Computed values

When Ti incorporated on the Cr sublattice (Ti_Cr) (next to 8 Cr) in V3Cr4 (R-3) (substitution level 1/16) is calculated with DFT-LDA (remark: doubtful: it includes the strain energy of another functional's geometry), the substitution energy is 0.43 eV.
When Al2SeSTe (Cc) is calculated with MS0, the energy of mixing from Al2Se2Te and Al2S2Te in the I41md structure is 1.410 meV/atom.
We ran optB88-vdW on Nb3WSeTe7 (Cm) and found that its density of states within about 0.4 eV of the Fermi level is 0.650 states/eV per atom.
We ran r2SCAN+SOC on MgPdAuZn (F-43m) and found that its density of states within about 0.2 eV of the Fermi level is 0.300 states/eV per atom and its mean Fermi velocity is 11.35 10⁵ m/s.
When Br substituting for I (next to 1 In, 3 K and 2 Na) in K2NaInI4 (P2/m) (12.5% Br) is calculated with r2SCAN0+SOC, the calculated widest gap near the Fermi level is 4.249 eV and the calculated gap between filled and empty levels is 4.249 eV.
We ran DFT-LDA on the (100) surface of Cd2HgS2Se (Cmc21) (12.6 Å film) (remark: doubtful: it includes the strain energy of another functional's geometry) and found that its surface energy is 0.45 J/m2.
We ran r2SCAN meta-GGA on a neutral Pd vacancy (6-fold site) in MgZrPd (P31m) (27-atom cell) and found that its mean outward shift of the defect site's first shell of neighbours is -0.230 Å and its largest shift of a host atom is 0.317 Å.
We ran r2SCAN meta-GGA on the Cd3Zn2SeTe4(100) surface (I-4m2) (film thickness 6.6 Å) and found that its ionization energy is 5.40 eV.
We ran HSE06 hybrid DFT on P incorporated on the O sublattice (P_O) (site 5 of 6) in Bi2Ti4O11 (bismuth tetratitanate) (P-1) (substitution level 1/22) and found that its lattice constant a is 14.91 Å, its lattice constant b is 3.888 Å, its lattice constant c is 10.35 Å, its mean distance from the doped site to its 3 nearest neighbours is 2.198 Å and its change in volume per atom is 6.048 %.
When an ultrathin sheet of Sb3AsS6 (Pmc21) (layer count 2) is calculated with vdW-DF2, the cleavage energy is 0.37 J/m2.
We ran HSE06 hybrid DFT on the (100) surface of Sr4Sb2O (I4mm) (9.9 Å film) and found that its calculated smallest direct gap is 0.774 eV.
When YFePdSi2 (I-4m2) is calculated with DFT (PBEsol) (remark: without LO-TO splitting), the highest zone-center phonon frequency is 435 cm-1.